crystal & method & remark & result \\
\hline
junction between Zn₀.₃₇₅Cd₀.₆₂₅S₀.₁₈₇₅Se₀.₈₁₂₅ and GaAs₀.₀₆₂₅P₀.₃₁₂₅Sb₀.₆₂₅ (substrate: InP(110)) & HSE06 + SOC & this method failed a lab check: barrier for electrons & conduction band discontinuity ΔEc (positive if higher in GaAs₀.₀₆₂₅P₀.₃₁₂₅Sb₀.₆₂₅) 0.537 eV \\
junction between InGaAs (In fraction 0.3125) and InGaAs (In fraction 0.5) (substrate: InP(001)) & HSE06 + SOC & - & conduction band discontinuity ΔEc (positive if higher in In₀.₅Ga₀.₅As) -0.081 eV \\
junction between Ge and Si₀.₇₁₈₇₅Ge₀.₁₈₇₅Sn₀.₀₉₃₇₅ (substrate: Ge(001)) & HSE06 + SOC & - & conduction band discontinuity ΔEc (positive if higher in Si₀.₇₁₈₇₅Ge₀.₁₈₇₅Sn₀.₀₉₃₇₅) -0.361 eV; valence band discontinuity ΔEv (positive if higher in Ge) 0.373 eV; calculated Eg(Si₀.₇₁₈₇₅Ge₀.₁₈₇₅Sn₀.₀₉₃₇₅) 0.728 eV \\
junction between AlPSb (Sb fraction 0.1875) and AlGaAs (Al fraction 0.875) (substrate: GaAs(001)) & HSE06 + SOC & the electron barrier from the first layer into the second and hole barrier from the first layer into the second missed their lab checks & conduction band discontinuity ΔEc (positive if higher in Al₀.₈₇₅Ga₀.₁₂₅As) 0.335 eV \\
In0.5625Al0.25Ga0.1875P/In0.4375Al0.3125Ga0.25P on GaAs(110) & HSE06 + SOC & - & conduction band discontinuity ΔEc (positive if higher in In₀.₄₃₇₅Al₀.₃₁₂₅Ga₀.₂₅P) 0.003 eV; calculated Eg(In₀.₅₆₂₅Al₀.₂₅Ga₀.₁₈₇₅P) 2.153 eV; calculated Eg(In₀.₄₃₇₅Al₀.₃₁₂₅Ga₀.₂₅P) 2.236 eV \\
junction between InAlP (In fraction 0.4375) and AlGaAs (Al fraction 0.9375) (substrate: AlAs₀.₅₆₂₅P₀.₄₃₇₅(110)) & HSE06 + SOC & - & conduction band discontinuity ΔEc (positive if higher in Al₀.₉₃₇₅Ga₀.₀₆₂₅As) -0.011 eV \\
Hg0.0625Mg0.9375S0.9375Te0.0625/In0.4375Al0.5625P on Ge(110) & HSE06 + SOC & this method failed a lab check: barrier for electrons & conduction band discontinuity ΔEc (positive if higher in In₀.₄₃₇₅Al₀.₅₆₂₅P) -0.007 eV \\
junction between In₀.₄₃₇₅Al₀.₄₃₇₅Ga₀.₁₂₅P₀.₆₂₅Sb₀.₃₇₅ and In₀.₁₂₅Al₀.₈₇₅P₀.₅₆₂₅Sb₀.₄₃₇₅ (substrate: InP(001)) & HSE06 + SOC & the electron barrier from the first layer into the second and hole barrier from the first layer into the second missed their lab checks & conduction band discontinuity ΔEc (positive if higher in In₀.₁₂₅Al₀.₈₇₅P₀.₅₆₂₅Sb₀.₄₃₇₅) -0.140 eV \\
ZnSe0.8125Te0.1875/In0.0625Al0.4375Ga0.5P0.75Sb0.25 on Ge(110) & HSE06 + SOC & this method failed a lab check: barrier for electrons & conduction band discontinuity ΔEc (positive if higher in In₀.₀₆₂₅Al₀.₄₃₇₅Ga₀.₅P₀.₇₅Sb₀.₂₅) 0.155 eV \\
In0.5625Al0.4375P/GaAs0.5P0.5 on GaAs(110) & HSE06 + SOC & - & conduction band discontinuity ΔEc (positive if higher in GaAs₀.₅P₀.₅) -0.033 eV; calculated Eg(In₀.₅₆₂₅Al₀.₄₃₇₅P) 2.166 eV \\
In0.6875Ga0.3125As/GaAs0.5Sb0.5 on InAs0.25P0.75(001) & HSE06 + SOC & - & conduction band discontinuity ΔEc (positive if higher in GaAs₀.₅Sb₀.₅) 0.466 eV; calculated Eg(GaAs₀.₅Sb₀.₅) 0.580 eV \\
junction between In₀.₀₆₂₅Al₀.₃₁₂₅Ga₀.₆₂₅N and GaN (substrate: GaN(101̄0)) & HSE06 + SOC & the electron barrier from the first layer into the second missed its lab check & conduction band discontinuity ΔEc (positive if higher in GaN) -0.130 eV \\
junction between In₀.₁₈₇₅Al₀.₈₁₂₅As₀.₅P₀.₅ and GaAs (substrate: GaAs(001)) & HSE06 + SOC & - & conduction band discontinuity ΔEc (positive if higher in GaAs) -0.086 eV \\
junction between In₀.₆₂₅Ga₀.₃₇₅P₀.₈₇₅Sb₀.₁₂₅ and ZnSeTe (Te fraction 0.25) (substrate: ZnSe₀.₇₅Te₀.₂₅(110)) & HSE06 + SOC & this method failed a lab check: barrier for electrons & conduction band discontinuity ΔEc (positive if higher in ZnSe₀.₇₅Te₀.₂₅) 0.171 eV \\
junction between In₀.₁₂₅Al₀.₂₅Ga₀.₆₂₅Sb and In₀.₄₃₇₅Al₀.₄₃₇₅Ga₀.₁₂₅As₀.₃₇₅Sb₀.₆₂₅ (substrate: InAs(110)) & HSE06 + SOC & - & conduction band discontinuity ΔEc (positive if higher in In₀.₄₃₇₅Al₀.₄₃₇₅Ga₀.₁₂₅As₀.₃₇₅Sb₀.₆₂₅) -0.184 eV; calculated Eg(In₀.₄₃₇₅Al₀.₄₃₇₅Ga₀.₁₂₅As₀.₃₇₅Sb₀.₆₂₅) 0.944 eV \\
junction between MgS and ZnSTe (Te fraction 0.3125) (substrate: ZnS₀.₆₈₇₅Te₀.₃₁₂₅(001)) & HSE06 + SOC & the hole barrier from the first layer into the second missed its lab check & conduction band discontinuity ΔEc (positive if higher in ZnS₀.₆₈₇₅Te₀.₃₁₂₅) -0.356 eV \\
Ge/GaP0.5625Sb0.4375 on Ge(110) & HSE06 + SOC & this method failed a lab check: barrier for electrons & conduction band discontinuity ΔEc (positive if higher in GaP₀.₅₆₂₅Sb₀.₄₃₇₅) 0.285 eV \\
junction between In₀.₂₅Al₀.₄₃₇₅Ga₀.₃₁₂₅N and In₀.₁₈₇₅Al₀.₁₈₇₅Ga₀.₆₂₅N (substrate: GaN(0001)) & HSE06 + SOC & the electron barrier from the first layer into the second missed its lab check & conduction band discontinuity ΔEc (positive if higher in In₀.₁₈₇₅Al₀.₁₈₇₅Ga₀.₆₂₅N) -0.025 eV; calculated Eg(In₀.₂₅Al₀.₄₃₇₅Ga₀.₃₁₂₅N) 3.058 eV \\
junction between GaAsP (P fraction 0.125) and AlPSb (Sb fraction 0.1875) (substrate: AlP₀.₈₁₂₅Sb₀.₁₈₇₅(001)) & HSE06 + SOC & the electron barrier from the first layer into the second and hole barrier from the first layer into the second missed their lab checks & conduction band discontinuity ΔEc (positive if higher in AlP₀.₈₁₂₅Sb₀.₁₈₇₅) -0.294 eV \\
junction between In₀.₃₁₂₅Ga₀.₆₈₇₅As₀.₃₁₂₅Sb₀.₆₈₇₅ and InAsSb (Sb fraction 0.0625) (substrate: GaSb(001)) & HSE06 + SOC & - & conduction band discontinuity ΔEc (positive if higher in InAs₀.₉₃₇₅Sb₀.₀₆₂₅) -0.512 eV; calculated Eg(In₀.₃₁₂₅Ga₀.₆₈₇₅As₀.₃₁₂₅Sb₀.₆₈₇₅) 0.315 eV \\